Calculated properties

Crystal; Symmetry; Theory; Result; experiment
CuMgScS3; P63mc; r²SCAN+rVV10; calculated min. direct gap 1.30 eV; -
α-Mg2C3; -; hybrid DFT (HSE06); calculated bandgap 2.4 eV; -
MgHf5OsRh4; R3m; DFT (PBE); calculated bandgap 0.0 eV; -
FeI2; Pnnm; DFT (r2SCAN); mean atomic volume 31 Å3/atom; -
Tl4(CO3)Cl2; Amm2; r²SCAN+rVV10; mean atomic volume 22 Å3/atom; -
HfSnSeS2; Pnma; r²SCAN+rVV10; mean atomic volume 25 Å3/atom; -
Rb2NaP; P63/mmc; hybrid DFT (HSE06); net magnetic moment μ 0.0 Bohr magnetons per atom; -
SiP2; P-3m1; r²SCAN+rVV10; calculated bandgap 0.0 eV; SiP2 (phase not stated): band gap 2.0 eV